Computed values

formula & case & functional & remark & total electron-impact ionization cross section at 100 eV [Å²] & total electron-impact ionization cross section at 200 eV [Å²] & total electron-impact ionization cross section at 500 eV [Å²] & total electron-impact ionization cross section at 1000 eV [Å²] \\
\hline
gaseous LaCl3(NHMe2) & name: trichloro(dimethylamine)lanthanum & binary-encounter-Bethe (BEB) theory on G0W0 levels//ωB97X-D3(BJ) & not checked against measurements & 23.4 & 18.1 & 10.4 & 6.24 \\